Relaxed structures from a DFT study of these cases:
- Si on Zn's site with added H near the interface of amorphous Al2O3 on ZnO(11-20)
- Si on Zn's site near the interface of amorphous Al2O3 on ZnO(11-20)

They can include metastable forms and reference structures, such as a clean host or a free molecule. Learned potentials proposed many of the starting structures, and made any amorphous part.

A periodic cell (Al50HO139SiZn63, charge +1), relaxed in r2SCAN:
254
Lattice="11.2082 0 0 0 10.4233 0 0 0 24.4161" pbc="T T T"
Zn 7.508 2.715 0.252
O 3.932 7.171 0.513
O 9.679 1.741 0.595
Zn 3.816 5.17 0.607
O 7.551 10.061 0.601
Zn 9.548 10.21 0.599
O 7.535 4.621 0.701
Zn 1.853 2.628 0.803
O 1.856 4.626 0.751
O 9.46 7.288 0.842
Zn 1.977 7.921 0.766
Zn 7.626 7.942 0.814
O 1.992 9.82 0.833
Zn 3.738 0.083 0.948
O 3.773 2.09 0.859
Zn 9.294 5.253 0.934
O 6.714 2.094 2.207
Zn 4.817 7.822 2.239
Zn 6.726 0.14 2.311
Zn 10.334 2.528 2.264
O 4.72 4.656 2.272
Zn 6.625 5.219 2.252
O 1.031 1.977 2.408
Zn 4.871 2.691 2.41
O 10.397 4.526 2.368
O 1.114 7.189 2.432
O 6.671 7.218 2.355
Zn 10.471 7.825 2.427
O 4.869 9.812 2.364
O 10.373 9.783 2.363
Zn 1.025 10.412 2.371
Zn 1.022 5.237 2.459
O 9.469 1.974 3.95
Zn 7.608 2.639 3.862
O 7.576 4.611 3.915
Zn 3.86 5.247 3.922
O 3.904 7.227 3.897
O 7.603 9.802 3.923
O 3.898 1.973 3.973
Zn 2.018 2.583 3.998
O 2.016 4.562 3.998
Zn 9.45 5.178 3.986
O 9.479 7.161 4
Zn 7.616 7.814 3.959
Zn 2.038 7.85 4.015
O 2.023 9.821 4.016
Zn 3.901 10.416 3.979
Zn 9.473 10.421 3.978
O 6.709 1.975 5.53
O 4.811 4.569 5.51
Zn 6.68 5.197 5.545
Zn 4.843 7.819 5.519
Zn 6.718 0.003 5.556
O 1.095 1.966 5.638
Zn 4.839 2.594 5.582
Zn 10.423 2.574 5.561
O 10.43 4.551 5.579
Zn 1.077 5.189 5.604
O 1.093 7.171 5.616
O 6.696 7.182 5.597
Zn 10.431 7.793 5.588
O 4.843 9.798 5.619
O 10.412 9.776 5.613
Zn 1.068 10.415 5.614
O 7.665 4.528 7.119
Zn 3.861 5.208 7.097
O 3.881 7.197 7.13
O 3.936 1.945 7.24
O 9.524 1.921 7.211
Zn 7.656 2.554 7.151
O 2.02 4.538 7.216
Zn 9.518 5.165 7.205
O 9.511 7.152 7.214
Zn 2.019 7.811 7.219
Zn 7.653 7.795 7.189
O 2.032 9.791 7.24
O 7.618 9.775 7.206
Zn 3.886 10.405 7.188
Zn 2.047 2.562 7.251
Zn 9.514 10.371 7.262
O 4.914 4.748 8.661
Zn 6.802 5.188 8.738
O 6.694 1.905 8.787
Zn 10.477 2.517 8.82
Zn 4.906 2.744 8.757
O 10.427 4.492 8.819
Zn 1.065 5.159 8.814
O 1.101 7.152 8.834
Zn 4.867 7.494 8.764
Zn 10.444 7.765 8.816
Zn 6.722 10.363 8.834
O 1.168 1.926 8.928
O 6.779 7.177 8.858
O 10.477 9.747 8.904
Zn 1.121 10.379 8.869
O 4.741 9.59 8.953
H 3.826 1.049 10.248
O 7.677 4.488 10.328
O 2.319 9.532 10.339
Si 3.892 10.028 10.305
O 9.563 1.837 10.443
Zn 7.699 2.51 10.37
Zn 3.936 4.969 10.441
O 3.962 7.009 10.426
O 9.557 7.073 10.425
O 7.631 9.721 10.424
Zn 2.089 2.709 10.499
O 4.01 2.934 10.456
O 1.907 4.73 10.506
Zn 9.56 5.069 10.496
Zn 2.065 7.477 10.476
Zn 7.707 7.75 10.482
Zn 9.53 10.275 10.579
O 4.75 9.658 11.684
O 6.766 1.836 12.041
Zn 10.636 2.376 11.998
Zn 6.862 5.116 12.015
Zn 4.885 7.525 12.049
O 1.33 1.792 12.105
Zn 4.93 2.685 12.137
O 10.515 4.338 12.092
Zn 10.456 7.611 12.081
O 4.976 4.719 12.238
O 6.765 7.115 12.229
O 10.558 9.6 12.182
Zn 6.776 10.23 12.166
Zn 1.164 10.28 12.245
Zn 1.127 5.118 12.284
O 1.212 7.198 12.27
O 8.026 4.122 13.141
O 8.144 9.242 13.145
O 9.233 6.494 13.2
O 2.647 9.457 13.203
O 3.756 1.633 13.314
O 9.317 1.529 13.41
Al 7.765 2.443 13.417
O 2.502 4.191 13.372
Al 4.133 10.358 13.418
O 3.748 6.857 13.488
Al 7.886 7.564 13.586
Al 2.278 7.806 13.603
Al 2.211 2.434 13.736
Al 9.662 4.811 13.66
Al 3.996 5.094 13.705
Al 9.613 9.938 13.917
O 5.683 10.03 14.117
O 0.588 2.876 14.333
O 0.23 5.546 14.356
O 11.138 0.262 14.589
O 6.783 2.008 14.805
Al 10.409 1.955 14.838
O 9.94 8.329 14.846
O 4.911 4.206 14.909
O 9.541 3.7 15.094
O 1.367 8.135 15.111
Al 11.156 7.071 15.17
Al 6.804 0.268 15.308
Al 1.28 4.335 15.317
O 7.508 7.334 15.322
O 8.562 10.398 15.488
O 2.482 0.342 15.717
O 2.758 5.537 15.69
Al 1.01 9.872 15.735
O 2.52 2.972 15.768
Al 6.159 3.228 15.952
Al 3.773 4.133 16.309
O 6.886 4.863 16.254
O 4.968 7.729 16.307
Al 8.965 7.772 16.285
Al 6.297 6.527 16.43
O 10.154 1.804 16.6
O 10.3 6.637 16.645
Al 9.977 3.558 16.805
Al 3.175 1.495 16.877
O 0.371 4.355 16.892
O 6.29 0.061 16.97
O 4.656 2.668 16.959
Al 3.442 6.748 16.975
Al 9.445 0.178 17.084
O 11.1 9.74 17.209
O 7.274 2.74 17.343
O 4.558 5.387 17.472
Al 5.018 9.126 17.625
O 1.732 6.815 17.726
O 8.71 8.81 17.662
O 3.943 0.073 17.884
Al 7.433 4.572 17.917
Al 0.182 5.91 18
O 7.213 6.608 17.988
Al 6.986 1.242 18.193
O 9.198 4.433 18.156
O 2.132 1.596 18.425
O 3.883 7.891 18.407
O 8.645 0.737 18.603
O 2.781 4.15 18.841
Al 7.593 8.11 18.868
Al 11.105 9.039 18.866
Al 4.504 4.502 19.043
Al 1.317 3.05 19.099
O 10.68 7.313 19.126
O 6.155 9.146 19.116
Al 2.823 0.154 19.217
O 6.263 4.185 19.227
Al 2.363 7.662 19.15
O 1.632 9.251 19.308
O 10.852 2.392 19.355
O 0.396 4.756 19.424
Al 9.964 3.954 19.759
O 6.267 1.484 19.893
Al 9.665 1.266 20.078
O 10.374 9.957 20.19
O 8.635 2.781 20.312
Al 5.717 10.273 20.445
Al 6.959 3.135 20.511
O 2.178 6.652 20.491
O 8.145 7.744 20.493
Al 9.788 6.968 20.65
Al 2.303 4.814 20.666
O 3.913 10.312 20.669
O 4.174 4.738 20.78
O 1.771 3.038 20.866
O 9.464 5.237 20.91
O 6.862 4.381 21.802
O 11.025 7.643 21.77
O 6.63 9.661 21.832
O 1.373 0.172 22.031
O 10.129 1.183 21.971
Al 10.867 9.936 21.962
Al 5.27 5.085 22.104
O 5.446 6.847 22.14
Al 1.594 7.099 22.149
Al 7.092 7.791 22.113
Al 1.639 1.979 22.211
O 1.81 5.274 22.36
Al 3.129 10.12 22.351
Al 8.632 4.944 22.509
O 2.922 8.28 22.54
O 3.288 1.583 22.736
O 8.468 6.796 22.779
O 8.767 3.301 23.117
Al 10.106 2.271 23.375
Al 4.569 7.928 23.406
O 10.158 9.228 23.449
O 0.663 2.788 23.499
O 4.612 4.175 23.501
O 6.115 1.579 23.638
O 10.285 5.323 23.595
Al 10.216 7.365 23.556
O 4.507 9.815 23.587
Al 6.353 10.169 23.609
Al 4.544 2.401 23.681
Al 0.827 5.069 23.769
O 6.383 8.255 23.804
O 0.864 6.986 23.918

A periodic cell (Al50HO139SiZn63, charge +3), relaxed in r2SCAN:
254
Lattice="11.2082 0 0 0 10.4233 0 0 0 24.4161" pbc="T T T"
Zn 7.524 2.701 0.238
O 3.934 7.162 0.509
O 9.667 1.747 0.58
Zn 3.82 5.161 0.613
O 7.559 10.051 0.606
Zn 9.55 10.213 0.592
O 7.553 4.597 0.709
Zn 1.857 2.618 0.788
O 1.861 4.617 0.75
O 9.459 7.28 0.839
Zn 1.983 7.907 0.762
Zn 7.625 7.933 0.813
O 2.006 9.807 0.811
Zn 3.75 0.072 0.939
O 3.776 2.081 0.855
Zn 9.307 5.247 0.934
O 6.715 2.067 2.223
Zn 10.338 2.514 2.248
Zn 6.634 5.192 2.248
Zn 4.822 7.792 2.233
Zn 6.733 0.116 2.313
O 4.726 4.639 2.287
O 4.882 9.781 2.349
O 10.388 9.764 2.349
Zn 1.037 10.393 2.342
O 1.033 1.956 2.391
Zn 4.878 2.672 2.395
O 10.411 4.508 2.369
O 1.123 7.167 2.432
O 6.677 7.19 2.355
Zn 10.481 7.806 2.414
Zn 1.039 5.214 2.459
O 9.478 1.945 3.942
Zn 7.619 2.605 3.857
O 7.591 4.574 3.923
Zn 3.875 5.213 3.942
O 3.916 7.19 3.91
Zn 7.632 7.785 3.941
O 7.622 9.771 3.929
O 3.91 1.945 3.972
Zn 2.03 2.549 3.965
O 2.031 4.528 4.006
Zn 9.464 5.148 3.977
O 9.493 7.13 3.996
Zn 2.052 7.823 4.001
O 2.046 9.792 3.992
Zn 3.924 10.384 3.953
Zn 9.487 10.393 3.951
Zn 10.435 2.542 5.532
Zn 4.867 2.579 5.546
Zn 6.707 5.17 5.532
Zn 4.864 7.767 5.513
O 1.101 1.927 5.617
O 6.726 1.935 5.557
O 10.437 4.517 5.591
O 4.832 4.554 5.567
Zn 1.087 5.156 5.594
O 1.11 7.134 5.62
O 6.721 7.148 5.597
Zn 10.448 7.755 5.569
O 4.882 9.745 5.593
O 10.43 9.736 5.595
Zn 1.081 10.376 5.57
Zn 6.749 10.384 5.556
Zn 7.687 2.527 7.143
Zn 3.885 10.397 7.09
O 3.926 1.925 7.203
O 9.543 1.884 7.209
Zn 2.055 2.575 7.18
O 2.052 4.541 7.227
O 7.655 4.501 7.154
Zn 9.527 5.128 7.203
Zn 3.913 5.152 7.171
O 3.943 7.144 7.183
O 9.533 7.112 7.221
Zn 2.062 7.733 7.197
Zn 7.676 7.739 7.174
O 2.075 9.712 7.186
O 7.654 9.722 7.24
Zn 9.548 10.335 7.224
Zn 4.928 2.512 8.743
Zn 6.709 5.109 8.725
O 6.763 1.858 8.838
Zn 10.508 2.509 8.777
O 4.843 4.458 8.821
O 10.492 4.476 8.822
Zn 1.137 5.125 8.848
O 6.715 7.111 8.835
Zn 4.864 7.703 8.771
Zn 10.512 7.712 8.781
O 10.587 9.697 8.846
Zn 6.773 10.336 8.835
Zn 1.207 10.367 8.774
O 1.19 1.896 8.864
O 1.183 7.124 8.891
O 4.762 9.828 8.929
O 7.669 4.472 10.311
O 7.893 9.542 10.332
Si 4.019 10.314 10.344
O 4.024 1.561 10.425
O 9.604 1.825 10.435
Zn 7.74 2.491 10.405
Zn 3.924 5.093 10.416
O 9.617 7.019 10.395
O 3.975 7.063 10.396
Zn 7.736 7.495 10.422
Zn 2.139 7.729 10.446
O 2.452 9.781 10.358
Zn 2.107 2.491 10.461
O 2.073 4.457 10.472
Zn 9.564 5.024 10.457
Zn 9.786 10.292 10.504
H 7.776 9.616 11.305
O 4.944 9.659 11.517
Zn 10.632 2.399 12.001
Zn 6.802 5.062 11.983
Zn 10.489 7.581 12.049
Zn 4.88 7.702 12.012
O 1.315 1.782 12.126
O 6.763 1.802 12.091
O 4.903 4.449 12.069
O 10.543 4.36 12.063
Zn 4.879 2.454 12.18
Zn 1.157 5.115 12.165
O 6.733 7.061 12.197
O 1.263 7.189 12.191
O 10.56 9.578 12.205
Zn 1.187 10.272 12.364
Zn 6.345 10.358 12.667
O 8.035 4.128 13.084
O 7.993 9.318 13.07
O 9.217 6.522 13.158
O 2.734 9.407 13.22
O 2.473 4.236 13.328
O 9.32 1.521 13.402
Al 7.787 2.465 13.448
O 3.789 6.792 13.385
O 3.659 1.642 13.454
Al 7.86 7.58 13.548
Al 9.671 4.838 13.638
Al 4.025 5.034 13.576
Al 2.308 7.739 13.575
Al 2.139 2.525 13.703
Al 9.552 9.977 13.895
Al 3.722 0.06 14.225
O 0.54 2.934 14.314
O 0.188 5.584 14.329
O 5.446 10.124 14.41
O 11.155 0.276 14.572
O 6.762 2.034 14.804
Al 10.393 1.976 14.838
O 9.843 8.361 14.806
O 4.892 4.226 14.852
O 1.325 8.145 15.048
O 9.49 3.7 15.067
Al 11.082 7.108 15.133
Al 1.233 4.393 15.33
O 7.436 7.364 15.27
Al 6.768 0.341 15.441
O 8.521 0.015 15.469
O 2.583 0.279 15.627
O 2.701 5.555 15.7
Al 0.979 9.843 15.724
O 2.473 2.972 15.76
Al 6.151 3.266 15.95
O 6.863 4.895 16.233
Al 3.743 4.162 16.267
O 4.907 7.772 16.306
Al 8.878 7.761 16.287
Al 6.232 6.551 16.407
O 10.142 1.813 16.586
O 10.254 6.675 16.615
Al 9.932 3.57 16.798
Al 3.176 1.551 16.918
O 4.641 2.684 16.898
O 0.314 4.391 16.866
Al 3.405 6.759 16.992
O 6.284 0.12 17.08
Al 9.427 0.184 17.088
O 11.115 9.755 17.189
O 7.272 2.774 17.328
O 4.563 5.408 17.426
O 8.695 8.859 17.632
O 1.699 6.86 17.718
Al 4.991 9.123 17.686
O 3.876 0.061 17.843
Al 7.425 4.618 17.903
O 7.229 6.676 17.916
Al 0.144 5.94 17.993
O 9.183 4.47 18.143
Al 7.012 1.308 18.252
O 2.107 1.61 18.398
O 3.876 7.869 18.441
O 8.659 0.765 18.607
O 2.793 4.162 18.801
Al 7.592 8.153 18.867
Al 11.098 9.048 18.867
Al 4.503 4.552 19.036
Al 1.308 3.084 19.096
O 10.649 7.329 19.111
O 6.133 9.147 19.146
Al 2.802 0.172 19.232
O 6.261 4.224 19.21
Al 2.342 7.67 19.168
O 10.85 2.413 19.344
O 1.623 9.265 19.3
O 0.39 4.77 19.392
Al 9.958 3.974 19.749
O 6.261 1.52 19.915
Al 9.675 1.287 20.092
O 10.37 9.971 20.177
O 8.626 2.803 20.285
Al 6.959 3.179 20.522
O 2.154 6.649 20.492
O 8.137 7.756 20.478
Al 5.72 10.297 20.472
Al 2.315 4.825 20.687
Al 9.777 6.985 20.662
O 3.91 10.334 20.655
O 1.786 3.051 20.848
O 4.175 4.76 20.771
O 9.47 5.25 20.902
O 6.862 4.417 21.8
O 11.03 7.667 21.759
O 6.644 9.675 21.839
O 1.376 0.185 22.005
O 10.132 1.19 21.957
Al 10.871 9.937 21.955
Al 5.266 5.103 22.11
O 5.442 6.864 22.131
Al 7.09 7.801 22.112
Al 1.644 1.992 22.201
Al 1.59 7.105 22.159
O 1.822 5.278 22.37
Al 3.126 10.128 22.353
Al 8.646 4.955 22.509
O 2.918 8.287 22.533
O 3.29 1.59 22.73
O 8.485 6.816 22.759
O 8.763 3.301 23.086
Al 10.105 2.279 23.362
Al 4.568 7.932 23.404
O 10.165 9.237 23.446
O 0.662 2.797 23.485
O 4.614 4.177 23.497
O 6.122 1.579 23.643
O 10.284 5.32 23.589
Al 10.218 7.376 23.556
O 4.512 9.819 23.575
Al 6.36 10.169 23.616
Al 4.55 2.401 23.679
Al 0.826 5.061 23.769
O 6.384 8.254 23.805
O 0.857 6.984 23.916

A periodic cell (Al50HO139SiZn63, charge +3), relaxed in r2SCAN:
254
Lattice="11.2082 0 0 0 10.4233 0 0 0 24.4161" pbc="T T T"
Zn 7.523 2.716 0.228
O 3.917 7.175 0.514
O 9.662 1.779 0.558
Zn 3.809 5.17 0.591
O 7.539 10.067 0.607
Zn 9.534 10.242 0.59
Zn 1.833 2.628 0.746
O 7.529 4.609 0.705
O 3.765 2.115 0.827
O 1.837 4.634 0.757
O 9.43 7.31 0.843
Zn 1.975 7.941 0.787
Zn 7.596 7.962 0.838
O 1.989 9.84 0.813
Zn 3.734 0.104 0.932
Zn 9.272 5.278 0.948
O 6.693 2.099 2.207
Zn 10.321 2.549 2.239
Zn 6.61 5.22 2.244
Zn 1.012 0.006 2.344
Zn 6.705 0.149 2.31
O 4.699 4.671 2.28
Zn 4.795 7.82 2.25
O 4.853 9.812 2.35
O 1.018 1.995 2.368
Zn 4.854 2.703 2.385
O 10.386 4.546 2.376
O 1.1 7.199 2.444
O 6.651 7.217 2.376
Zn 10.456 7.842 2.424
O 10.362 9.801 2.352
Zn 1.02 5.244 2.473
Zn 7.593 2.649 3.843
O 9.454 1.989 3.931
O 7.562 4.621 3.927
Zn 3.853 5.25 3.946
O 3.892 7.23 3.93
O 7.593 9.812 3.92
Zn 3.887 0.003 3.951
Zn 9.46 0.012 3.96
O 3.885 1.989 3.962
Zn 2.002 2.589 3.957
O 2.008 4.569 4.019
Zn 9.44 5.192 3.987
O 9.468 7.174 4.008
Zn 7.604 7.826 3.967
Zn 2.024 7.862 4.021
O 2.009 9.833 3.998
Zn 6.703 0.014 5.533
O 6.693 1.992 5.538
Zn 4.828 2.631 5.549
Zn 10.406 2.589 5.53
Zn 6.673 5.238 5.529
Zn 4.828 7.82 5.544
O 1.072 1.975 5.608
O 4.801 4.61 5.586
O 10.407 4.567 5.602
Zn 1.061 5.2 5.61
O 1.084 7.179 5.639
O 6.692 7.213 5.633
Zn 10.42 7.806 5.587
O 4.833 9.801 5.596
O 10.388 9.788 5.612
Zn 1.041 10.422 5.579
Zn 3.816 0.017 7.095
Zn 7.669 2.62 7.1
O 9.508 1.939 7.202
O 3.885 1.974 7.195
Zn 2.008 2.615 7.191
O 2.019 4.585 7.243
O 7.634 4.593 7.156
Zn 3.872 5.217 7.192
Zn 9.516 5.2 7.22
O 3.921 7.208 7.226
O 9.503 7.181 7.239
Zn 2.025 7.78 7.23
Zn 7.643 7.806 7.227
O 2.002 9.76 7.203
O 7.607 9.793 7.211
Zn 9.51 10.385 7.254
Zn 6.681 0.127 8.709
Zn 6.638 5.139 8.701
O 6.719 2.062 8.802
Zn 10.478 2.534 8.783
Zn 4.836 2.589 8.758
O 10.471 4.511 8.825
Zn 4.848 7.756 8.83
Zn 10.462 7.781 8.819
Zn 1.128 10.391 8.816
O 1.155 1.93 8.87
O 4.785 4.536 8.861
Zn 1.126 5.164 8.882
O 1.135 7.166 8.915
O 6.718 7.193 8.918
O 10.482 9.766 8.923
O 4.734 9.887 8.893
H 7.627 9.003 10.142
O 2.427 9.797 10.307
Si 3.983 10.339 10.321
O 3.995 1.589 10.408
O 9.557 1.918 10.444
Zn 7.708 2.62 10.395
O 7.615 4.68 10.382
O 9.562 7.042 10.402
O 3.959 7.093 10.445
O 7.655 9.945 10.355
Zn 2.083 2.491 10.484
O 2.056 4.465 10.498
Zn 9.618 5.008 10.495
Zn 3.904 5.129 10.516
Zn 2.12 7.771 10.466
Zn 7.657 6.917 10.591
Zn 9.622 10.356 10.603
O 4.888 9.678 11.498
O 6.768 1.838 12.019
Zn 10.636 2.397 12.022
O 1.308 1.783 12.147
O 10.553 4.356 12.088
Zn 10.45 7.59 12.06
Zn 4.835 7.749 12.096
Zn 4.883 2.417 12.214
O 4.81 4.432 12.185
Zn 6.678 4.98 12.193
Zn 1.161 5.117 12.189
O 1.22 7.178 12.183
O 10.508 9.57 12.217
O 6.667 7.008 12.305
Zn 6.604 10.239 12.281
Zn 1.098 10.299 12.482
O 8.051 4.087 13.107
O 9.201 6.487 13.131
O 8.015 9.26 13.174
O 2.693 9.39 13.19
O 9.329 1.51 13.383
O 3.652 1.62 13.44
Al 7.782 2.412 13.407
O 2.404 4.242 13.441
O 3.731 6.792 13.425
Al 7.868 7.544 13.618
Al 2.251 7.734 13.568
Al 9.678 4.824 13.666
Al 2.146 2.489 13.774
Al 3.949 5.05 13.758
Al 9.546 9.894 13.954
Al 3.796 0.008 14.132
O 5.508 10.068 14.239
O 0.519 2.9 14.329
O 0.17 5.586 14.367
O 11.183 0.228 14.547
O 6.747 1.991 14.746
Al 10.374 1.933 14.835
O 9.768 8.294 14.892
O 4.9 4.235 14.962
O 9.51 3.693 15.1
O 1.293 8.113 15.052
Al 11.03 7.1 15.191
Al 6.793 0.259 15.31
Al 1.282 4.385 15.277
O 7.416 7.203 15.275
O 8.582 0.077 15.475
O 2.657 0.208 15.582
O 2.49 2.898 15.725
O 2.769 5.511 15.721
Al 1.038 9.821 15.707
Al 6.117 3.194 15.909
O 4.912 7.735 16.285
O 6.925 4.78 16.366
Al 3.682 4.077 16.471
Al 6.221 6.437 16.473
Al 8.755 7.583 16.477
O 10.236 1.803 16.602
O 10.264 6.599 16.688
Al 10.071 3.561 16.777
Al 3.22 1.456 16.873
O 4.679 2.558 16.855
O 0.43 4.377 16.888
Al 3.475 6.756 16.98
O 6.324 10.373 16.963
Al 9.504 0.176 17.078
O 0.015 9.776 17.177
O 7.251 2.541 17.281
O 4.701 5.46 17.44
Al 5.057 9.077 17.635
O 1.786 6.844 17.73
O 8.916 8.898 17.688
O 3.935 0.009 17.838
O 7.372 6.964 17.76
Al 7.509 4.182 17.895
Al 0.238 5.94 17.996
O 9.25 4.354 18.147
Al 6.988 1.097 18.23
O 2.121 1.516 18.351
O 2.965 3.979 18.358
O 3.965 7.851 18.482
O 8.687 0.747 18.606
Al 11.111 9.025 18.825
Al 7.692 8.301 18.875
Al 1.42 3.043 18.994
Al 4.555 4.525 18.985
O 10.723 7.29 19.133
O 6.21 9.257 19.135
Al 2.835 0.116 19.202
O 6.302 4.134 19.197
Al 2.414 7.671 19.178
O 1.646 9.233 19.297
O 10.938 2.413 19.379
O 0.568 4.758 19.416
Al 10.041 3.95 19.766
O 6.293 1.485 19.922
Al 9.712 1.274 20.064
O 10.405 9.957 20.156
O 8.67 2.805 20.269
Al 6.993 3.116 20.542
O 2.146 6.687 20.521
O 8.165 7.775 20.474
Al 5.716 10.302 20.5
O 4.087 4.799 20.661
Al 2.195 4.885 20.738
Al 9.798 6.993 20.652
O 3.916 10.315 20.658
O 1.929 3.07 20.758
O 9.543 5.245 20.898
O 6.83 4.409 21.762
O 11.019 7.694 21.776
O 10.116 1.18 21.934
O 6.646 9.667 21.853
Al 10.873 9.938 21.939
O 1.379 0.205 21.979
Al 5.22 5.108 22.026
Al 1.675 2.013 22.131
O 5.421 6.868 22.107
Al 7.082 7.801 22.109
Al 1.565 7.154 22.182
Al 3.122 10.14 22.349
O 1.763 5.31 22.397
Al 8.656 4.965 22.492
O 2.906 8.306 22.554
O 3.302 1.596 22.701
O 8.476 6.81 22.741
O 8.757 3.307 23.051
Al 10.105 2.283 23.327
O 0.668 2.788 23.416
O 4.563 4.199 23.428
Al 4.561 7.937 23.409
O 10.149 9.263 23.445
O 6.118 1.596 23.622
O 10.26 5.337 23.61
Al 10.188 7.409 23.566
O 4.509 9.829 23.578
Al 6.351 10.177 23.617
Al 4.546 2.422 23.653
Al 0.795 5.125 23.814
O 6.374 8.243 23.805
O 0.832 7.024 23.941
